Calculated properties

crystal & symmetry & theory & single-crystal elastic constant C11 [GPa] & single-crystal elastic constant C12 [GPa] & single-crystal elastic constant C13 [GPa] & single-crystal elastic constant C33 [GPa] & single-crystal elastic constant C44 [GPa] & single-crystal elastic constant C66 [GPa] \\
\hline
Zr6IrPd & I4/mmm & r2SCAN & 185 & 101 & 97.2 & 147 & 68.1 & 53.2 \\